When a copper dopant on a boron site in zinc-blende boron nitride (charge 0, spin 1, about C2v symmetry, nucleus: N with 3 B at 1.49 to 1.53 Å and 1 Cu at 1.79 Å, 1.79 Å from the atom with the most spin, mean of 2 alike) is calculated with HSE, the principal ¹⁴N hyperfine value (smallest in size) is 0.43 MHz, the principal ¹⁴N hyperfine value (middle in size) is -1.01 MHz, the principal ¹⁴N hyperfine value (largest in size) is 10.1 MHz and the core-polarization part of the isotropic ¹⁴N hyperfine coupling is -3.84 MHz.